DFT results

According to r2SCAN+rVV10, the band of the bend of CH bonded to two C and Ir (the 4th highest in wavenumber of 5 such; 2 modes per cell) at the reacting site after the step O-H* + Ir(MeCp)(chd) → O-Ir(chd)* + MeCpH (chd = 1,3-cyclohexadiene) on α-cristobalite SiO2(101) with 4.9 single silanols per nm² (1.6 nm² cell) (remark: such values missed their lab check in r2SCAN+rVV10; the product may have lower forms) has an intensity-weighted harmonic frequency ΣI_iω_i/ΣI_i of 895 1/cm and a vibrational wavenumber in the harmonic approximation with hydrogen exchanged for deuterium of 697 1/cm.